r²SCAN predicts that S at the Σ11 (113)[1-10] symmetric tilt grain boundary of fcc Ir (one solute atom per 0.86 nm²) (remark: not checked against measurements) has a surface binding energy of the solute relative to a substitutional site in bulk Ir, negative for binding, at the most stable site on either fracture surface of -5.00 eV.
r²SCAN gives Th at the Ir(111)/TiN(001) coincidence interface (one solute atom per 1.02 nm², matched at 16:11 surface cells, rotated by 4.3°, TiN strained by 3.6% and 0.3%) (remark: not checked against measurements; an idealized interface, with no sites tried inside the TiN) a free-surface segregation energy of a solute from a substitutional site in bulk Ir to the TiN fracture surface (negative if bound) of 1.28 eV.